According to OFR2, Pb incorporated on the In sublattice (Pb_{In}) (6-fold site) in BiIn2Se4 in Imma (1 in 8) (remark: doubtful: it includes the strain energy of another functional's geometry) has a substitution energy of -0.19 eV. At the DFT-r2SCAN level, Sn incorporated on the Al sublattice (Sn_{Al}) (8-fold site) in Al4ScY3 in P4/mmm (1 in 16) shows a substitution energy of -0.23 eV. According to r²SCAN+SOC, Sb incorporated on the Ge sublattice (Sb_{Ge}) (site 3 of 3) in Ca2Ge4Pt3Ta in C222 (1 in 12) (remark: doubtful: it includes the strain energy of another functional's geometry) has a substitution energy of 0.23 eV. According to DFT-r2SCAN, P substituting for Si (site 1 of 5) in Ge8Si5C3 in Cm (1 in 15) has a substitution energy of 0.19 eV. According to MACE-MPA-0 (machine-learned potential), Au incorporated on the Ni sublattice (Au_{Ni}) in Mg2Ni3Sc3 in P63/mcm (1 in 12) has a substitution energy of -0.73 eV. According to DFT-PBEsol, S incorporated on the N sublattice (S_{N}) (next to 1 Mg and 3 Sc) in MgN8Sc6Sn in P-42m (1 in 16) has a substitution energy of 0.46 eV. According to PET-MAD-S 1.6 (machine-learned potential), Si substituting for B (site 2 of 2) in AlB2P3 in P63mc (1 in 16) has a substitution energy of 0.27 eV. At the r²SCAN+rVV10 level, P incorporated on the O sublattice (P_{O}) (site 7 of 8) in Ca2O8Ru3 in P1 (1 in 16) (remark: doubtful: it includes the strain energy of another functional's geometry) shows a substitution energy of 3.12 eV. At the MACE-MPA-0 (machine-learned potential) level, Si substituting for O (site 3 of 5) in monoclinic Y2O3 in C2/m (1 in 27) shows a substitution energy of 9.68 eV. At the MACE-MPA-0 (machine-learned potential) level, Ga incorporated on the Zn sublattice (Ga_{Zn}) in AgMnS4Zn2 in I-42m (1 in 8) shows a substitution energy of -0.52 eV. At the PET-OMat-S (machine-learned potential) level, Mn incorporated on the Cu sublattice (Mn_{Cu}) in 3R β-CCuNS (1 in 8) shows a substitution energy of -0.01 eV. According to rVV10, La substituting for Ta (site 1 of 2) in 1T'-TaTe2 in C2/m (1 in 9) has a substitution energy of -1.04 eV. At the PET-OMat-S+D3(BJ) (machine-learned potential) level, N incorporated on the S sublattice (N_{S}) (next to 3 Hf) in HfS2Se4Sn2 in P3m1 (1 in 8) shows a substitution energy of 1.39 eV. According to vdW-DF3-opt2, Sn incorporated on the Pt sublattice (Sn_{Pt}) (site 3 of 3) in AlPt3 in P4/mbm (1 in 24) (remark: doubtful: it includes the strain energy of another functional's geometry) has a substitution energy of -0.08 eV. According to DFT-PBEsol, Ni incorporated on the Al sublattice (Ni_{Al}) (site 2 of 2) in Al2IrLa in R3m (1 in 16) has a substitution energy of 0.30 eV. According to BLYP, Sb incorporated on the Te sublattice (Sb_{Te}) in Ag2CdSnTe4 in I-42m (1 in 16) (remark: doubtful: it includes the strain energy of another functional's geometry) has a substitution energy of 0.84 eV.